When T′-lanthanum copper oxide (space group I4/mmm) (+2% biaxial strain in the (110) plane) is calculated with PBEsol+DMFT (remark: doubtful: the run may have ended in a false, metastable or unconverged electronic or spin state), the largest lasting moment of a d shell in the paramagnet is 0.127 μB, the largest instantaneous moment of a d shell is 0.705 μB and the mass enhancement of the quasiparticles is 1.332.
When ordered HfTa0.5Nb0.5Si0.75Ge0.25 (space group C2) is calculated with PBEsol+DMFT, the largest lasting moment of a d shell in the paramagnet is 0.109 μB, the largest instantaneous moment of a d shell is 1.688 μB and the mass enhancement of the quasiparticles is 1.025.
We ran PBEsol+DMFT on MoW7 (space group P4/mmm) and found that its largest lasting moment of a d shell in the paramagnet is 0.000 μB, its largest instantaneous moment of a d shell is 1.712 μB and its mass enhancement of the quasiparticles is 1.012.
When NiBiTe (space group P3m1) is calculated with PBEsol+DMFT, the largest lasting moment of a d shell in the paramagnet is 0.043 μB, the largest instantaneous moment of a d shell is 0.970 μB and the mass enhancement of the quasiparticles is 1.109.
When rutile NbO2 (space group P42/mnm) (on the lattice of MoO2) is calculated with PBEsol+DMFT, the largest lasting moment of a d shell in the paramagnet is 0.407 μB, the largest instantaneous moment of a d shell is 1.486 μB and the mass enhancement of the quasiparticles is 1.517.
When MgMnCo2 (space group P4/mmm) (-2.25% biaxial strain in the (001) plane, other dimensions held) is calculated with PBEsol+DMFT, the largest lasting moment of a d shell in the paramagnet is 2.618 μB and the largest instantaneous moment of a d shell is 3.026 μB.
We ran PBEsol+DMFT on TaNb2W3 (space group P4/mmm) and found that its largest lasting moment of a d shell in the paramagnet is 0.064 μB, its largest instantaneous moment of a d shell is 1.705 μB and its mass enhancement of the quasiparticles is 1.023.
We ran PBEsol+DMFT on Sn2MoSiO6 (space group R3) and found that its largest lasting moment of a d shell in the paramagnet is 1.811 μB and its largest instantaneous moment of a d shell is 2.152 μB.